Simulation summary

As measured, CdTe (F-43m) has a formation enthalpy of -92.5 kJ/mol, or -0.479 eV/atom (single crystal, 298 K). DFT-PBE predicts that CdTe has an E_form of -0.46 eV atom⁻¹.

PBE+D3(BJ) predicts that trigonal Pb3C2Ge (space group P3m1, no. 156) has an E_form of 1.25 eV atom⁻¹.

DFT (LDA) predicts that trigonal ZrMoC2 (space group P3m1, no. 156) (remark: doubtful: it includes the strain energy of another functional's geometry) has an E_form of 0.00 eV atom⁻¹.

DFT-PBE gives orthorhombic W2Ta2C3N (space group Fmm2, no. 42) an E_form of -0.39 eV atom⁻¹.

LAK predicts that hexagonal NbTiB4 (space group P6/mmm, no. 191) has an E_form of -0.90 eV atom⁻¹.

PET-OMat-S (machine-learned potential) predicts that Ti2NiAl5 (space group P2) has an E_form of -0.24 eV atom⁻¹.

revTPSS predicts that CsCu2I3 (space group Cmcm) (remark: doubtful: it includes the strain energy of another functional's geometry) has an E_form of -0.66 eV atom⁻¹.

PET-MAD-S 1.6 (machine-learned potential) predicts that tetragonal Sr2AsH (space group P4/mmm, no. 123) has an E_form of -1.03 eV atom⁻¹.

DFT-PBE gives PdCo4Si10 (space group I4/mmm) an E_form of -0.43 eV atom⁻¹.

PET-OMat-S (machine-learned potential) gives Ti4Ir7Ge6 (space group Im-3m) an E_form of -0.58 eV atom⁻¹.

DFT-r2SCAN gives rhombohedral AlYN2 (space group R-3m, no. 166) (remark: doubtful: it includes the strain energy of another functional's geometry) an E_form of -1.44 eV atom⁻¹.

DFT-PBEsol predicts that rhombohedral InB4Sb5 (space group R3m, no. 160) has an E_form of 0.40 eV atom⁻¹.